Simulation summary

(Mg, Si)-codoped w-AlN with Mg on 8.33% and Si on 8.33% of cation sites, (0001)-oriented film at -1% biaxial strain, single Al40Mg4Si4N48 special quasirandom structure
functional: r2SCAN+rVV10
effective coordination number (ECN) of N: 3.8
mean N bond length: 1.871 angstrom

ZB Al0.67Sc0.33N containing 12.5% boron (cation basis), zero stress, one Al26Sc16B6N48 special quasirandom structure (SQS)
functional: r2SCAN+rVV10
effective coordination number (ECN) of N: 3.2
mean N bond length: 1.837 angstrom

B1-phase Al0.67Sc0.33N with B occupying 16.7% of cation sites, zero stress, one Al24Sc16B8N48 special quasirandom structure (SQS)
functional: r2SCAN+rVV10
effective coordination number (ECN) of N: 3.3
mean N bond length: 1.811 angstrom

(Ca, Hf)-codoped w-AlN with Ca on 16.7% and Hf on 16.7% of cation sites, (0001)-oriented film at +2% biaxial strain, single Al32Ca8Hf8N48 special quasirandom structure
functional: r2SCAN+rVV10
effective coordination number (ECN) of N: 3.5
mean N bond length: 1.960 angstrom

zinc blende GaN co-doped with 16.7% Zn and 16.7% Hf on the cation sites, zero stress, one Ga32Zn8Hf8N48 special quasirandom structure (SQS)
functional: r2SCAN+rVV10
effective coordination number (ECN) of N: 3.9
mean N bond length: 1.979 angstrom

GaN with dual cation substitution by Zn (12.5%) and Si (12.5%) in the layered-hexagonal (h-BN-type) phase, layers held planar, zero stress, one Ga36Zn6Si6N48 special quasirandom structure (SQS)
functional: r2SCAN+rVV10
effective coordination number (ECN) of N: 3.5
mean N bond length: 1.920 angstrom

Y-doped wurtzite Al0.67Sc0.33N with Y on 16.7% of cation sites, (0001)-oriented film at -1% biaxial strain, single Al24Sc16Y8N48 special quasirandom structure
functional: r2SCAN+rVV10
effective coordination number (ECN) of N: 3.6
mean N bond length: 1.986 angstrom

B-doped wurtzite Ga0.75Sc0.25N with B on 16.7% of cation sites, zero stress, one Ga28Sc12B8N48 special quasirandom structure (SQS)
functional: r2SCAN+rVV10
effective coordination number (ECN) of N: 3.1
mean N bond length: 1.834 angstrom

ZB Ga0.75Sc0.25N containing 4.17% boron (cation basis), zero stress, one Ga34Sc12B2N48 special quasirandom structure (SQS)
functional: r2SCAN+rVV10
effective coordination number (ECN) of N: 3.7
mean N bond length: 1.944 angstrom

Zn-doped zincblende Al0.67Sc0.33N (12.5% cation substitution) with charge-compensating vacancies on 4.17% of the N sites, zero stress, one Al26Sc16Zn6N46 special quasirandom structure (SQS)
functional: r2SCAN+rVV10
effective coordination number (ECN) of N: 3.8
mean N bond length: 1.953 angstrom

B1-phase Al0.83Sc0.17N with In occupying 2.08% of cation sites, zero stress, one Al39Sc8InN48 special quasirandom structure (SQS)
functional: r2SCAN+rVV10
effective coordination number (ECN) of N: 5.8
mean N bond length: 2.063 angstrom

(Li, Ti)-codoped w-AlN with Li on 4.17% and Ti on 8.33% of cation sites, zero stress, one Al42Ti4Li2N48 special quasirandom structure (SQS)
functional: r2SCAN+rVV10
effective coordination number (ECN) of N: 3.9
mean N bond length: 1.896 angstrom

GaN with dual cation substitution by Mg (8.33%) and Zr (8.33%) in the layered-hexagonal (h-BN-type) phase, layers held planar, zero stress, one Ga40Mg4Zr4N48 special quasirandom structure (SQS)
functional: r2SCAN+rVV10
effective coordination number (ECN) of N: 3.7
mean N bond length: 1.976 angstrom

wurtzite GaN with Mg on 25% of the cation sites and Mo on 8.33% of the cation sites, stress-free, one quasi-random Ga32Mg12Mo4N48 cell
functional: r2SCAN+rVV10
effective coordination number (ECN) of N: 3.7
mean N bond length: 1.957 angstrom

layered hexagonal (held flat) AlN with Mg on 25% of the cation sites and Mo on 8.33% of the cation sites, stress-free, one quasi-random Al32Mg12Mo4N48 cell
functional: r2SCAN+rVV10
effective coordination number (ECN) of N: 4.4
mean N bond length: 1.972 angstrom

zinc blende GaN co-doped with 16.7% Sr and 16.7% Zr on the cation sites, zero stress, one Ga32Sr8Zr8N48 special quasirandom structure (SQS)
functional: r2SCAN+rVV10
effective coordination number (ECN) of N: 3.4
mean N bond length: 1.996 angstrom

(Zn, W)-codoped w-AlN with Zn on 6.25% and W on 2.08% of cation sites, zero stress, one Al44Zn3WN48 special quasirandom structure (SQS)
functional: r2SCAN+rVV10
effective coordination number (ECN) of N: 3.9
mean N bond length: 1.894 angstrom

tetragonal (P42/nmc) HfO2 with N on 1.56% of the anion sites and F on 1.56% of the anion sites, Hf32O62NF supercell, cell shape and volume relaxed to zero stress
functional: r2SCAN+rVV10
effective coordination number (ECN) of N: 3.8
mean N bond length: 2.110 angstrom

Al0.83Sc0.17N:Lu (2.08 cat%), layered hexagonal structure with the layers fixed flat, zero stress, one Al39Sc8LuN48 special quasirandom structure (SQS)
functional: r2SCAN+rVV10
effective coordination number (ECN) of N: 4.6
mean N bond length: 1.985 angstrom

Lu-doped wurtzite Ga0.75Sc0.25N with Lu on 16.7% of cation sites, zero stress, one Ga28Sc12Lu8N48 special quasirandom structure (SQS)
functional: r2SCAN+rVV10
effective coordination number (ECN) of N: 3.8
mean N bond length: 2.014 angstrom

Ga-doped wurtzite Al0.83Sc0.17N with Ga on 8.33% of cation sites, zero stress, one Al36Sc8Ga4N48 special quasirandom structure (SQS)
functional: r2SCAN+rVV10
effective coordination number (ECN) of N: 3.9
mean N bond length: 1.920 angstrom

AlN with dual cation substitution by Ca (4.17%) and Ta (2.08%) in the layered-hexagonal (h-BN-type) phase, layers held planar, zero stress, one Al45Ca2TaN48 special quasirandom structure (SQS)
functional: r2SCAN+rVV10
effective coordination number (ECN) of N: 4.6
mean N bond length: 1.957 angstrom

nitrogen-doped Hf0.5Zr0.5O2, monoclinic P21/c polymorph, 6.25% anion-site substitution, 3.12% of O sites vacant as compensation, zero stress, one Hf16Zr16O58N4 special quasirandom structure (SQS)
functional: r2SCAN+rVV10
effective coordination number (ECN) of N: 3.9
mean N bond length: 2.135 angstrom

(Zn, Si)-codoped w-GaN with Zn on 8.33% and Si on 8.33% of cation sites, zero stress, one Ga40Zn4Si4N48 special quasirandom structure (SQS)
functional: r2SCAN+rVV10
effective coordination number (ECN) of N: 3.8
mean N bond length: 1.922 angstrom